compound  case  method  remark  core-level C 1s binding energy (from the vacuum level of the adsorbate-free surface, calibrated to one measured line) [eV]
(101) face of alpha-cristobalite SiO₂ carrying 4.9 hydroxyls per square nanometre as single silanols  C atom (in C16H36MgN4; bonded to H, N and 2 C; one of 4 alike) of reacted bis(N,N'-diisopropylacetamidinato)magnesium (turned into C16H36MgN4 (with H2 from the slab, on O)), surface concentration Γ = 0.61 nm⁻²  HSE06 ΔSCF on r2SCAN+rVV10 geometries  its lab check passed, but had no case like this; other products may be lower  291.97